DFT results

Sn₂Au₄MgSr [R3̄m, No. 166] by r2SCAN => mean atoms-in-molecules (AIM) charge on Sr 1.45 e, mean atoms-in-molecules (AIM) charge on Mg 1.64 e, mean atoms-in-molecules (AIM) charge on Au -1.00 e, mean atoms-in-molecules (AIM) charge on Sn 0.45 e
Ag₃NiLa₂ [Pmm2, No. 25] by r2SCAN => electronic density of states at the Fermi level N(EF) 0.75 per eV per atom
Bi₂Zn₂Ba₃Sb₂ [C2/m, No. 12] by r²SCAN+rVV10 => formation enthalpy -0.85 eV atom⁻¹
RhNi₄Y [Cmmm, No. 65] by r2SCAN => Y magnetic moment -0.07 Bohr magnetons, Rh magnetic moment 0.34 Bohr magnetons
Cu₅Pd₆Ge [Immm, No. 71] by r2SCAN => germanium 4p occupation number per atom 2.7, centroid of the occupied Ge 4p PDOS (EF = 0) -4.75 eV
Sm(IO3)3 [P21/c] by HSE06 (remark: 4f levels left out) => computed energy band gap 4.99 eV
AuAgCu₂ [Cm, No. 8] by r2SCAN => copper 3d occupation number per atom 9.8, centroid of the occupied Cu 3d PDOS (EF = 0) -2.62 eV, silver 4d occupation number per atom 9.9, centroid of the occupied Ag 4d PDOS (EF = 0) -5.08 eV, gold 5d occupation number per atom 9.7, centroid of the occupied Au 5d PDOS (EF = 0) -4.86 eV
La4Ga2O9 [P21/c] by r2SCAN => m* of holes at 28° from the c-axis 13 m_e, m*h,b 16 m_e, m* of holes at 28° from the normal to (100) 18 m_e